First-principles data

formula	space group	system	functional	remark	result
Cu2Lu2O5	C2/m, #12	-	GGA-PBEsol	-	N(E) within ~0.4 eV of E_F 0.242 states/eV per atom
anti-ThCr2Si2-type BiLa2O2	-	neutral O vacancy, periodic cell with 25 atoms	r²SCAN	-	N(E) within ~0.4 eV of E_F 0.281 states/eV per atom
SnPdLa	P31m, #157	-	HSE12s	-	N(E) within ~0.4 eV of E_F 0.299 states/eV per atom
SrAu8Ag3	Cm	-	HSE	-	N(E) within ~0.4 eV of E_F 0.205 states/eV per atom
BaRuO3 (barium ruthenate)	P6_3mc, #186	-	LDA	-	N(E) within ~0.4 eV of E_F 0.590 states/eV per atom
Magnéli phase tetratitanium heptoxide	-	-	HSE	-	N(E) within ~0.4 eV of E_F 0.070 states/eV per atom; spin polarization P close to the Fermi level -56.48 %; highest spin moment of any atom 0.616 μ_B
Ir3Ba2O9	I23, #197	-	GGA-PBEsol	-	N(E) within ~0.4 eV of E_F 0.539 states/eV per atom
IrTiO4	Pmn2_1, #31	neutral Ir vacancy, periodic cell with 48 atoms	GGA-PBEsol	doubtful: the average over energy may be far from the value at the Fermi level itself, and can even change the other way	N(E) within ~0.4 eV of E_F 0.343 states/eV per atom
PtSeTe	C2/m, #12	S substituting for Se (site 2 of 2), sublattice concentration 1/12	r2SCAN+D3(BJ)	-	N(E) within ~0.4 eV of E_F 0.303 states/eV per atom
A15 Mo3Ge	Pm-3n, #223	Sr substituting for Mo, sublattice concentration 1/24	r²SCAN	-	N(E) within ~0.4 eV of E_F 0.494 states/eV per atom
Sn3Ge2Si7	Cm	C substituting for Ge (next to 4 Si), 1 in 6	HSE	doubtful: the average over energy may be far from the value at the Fermi level itself, and can even change the other way	N(E) within ~0.4 eV of E_F 0.069 states/eV per atom
Fr2ZnF5	P4/mmm	-	GGA-PBEsol	-	N(E) within ~0.4 eV of E_F 0.786 states/eV per atom
Sr2AsPF2	Pm, #6	-	optB88-vdW	-	N(E) within ~0.4 eV of E_F 0.159 states/eV per atom
Ga2Au5PdSr2	P4mm, #99	-	r²SCAN	-	N(E) within ~0.4 eV of E_F 0.346 states/eV per atom
BiZrSc	I4/mmm, #139	Nb substituting for Zr, sublattice concentration 1/10	r²SCAN	-	N(E) within ~0.4 eV of E_F 0.906 states/eV per atom
SnIn2Mg9	P4/mmm, #123	neutral N in an interstitial position, periodic cell with 24 atoms	r2SCAN+D3(BJ)	-	N(E) within ~0.4 eV of E_F 0.367 states/eV per atom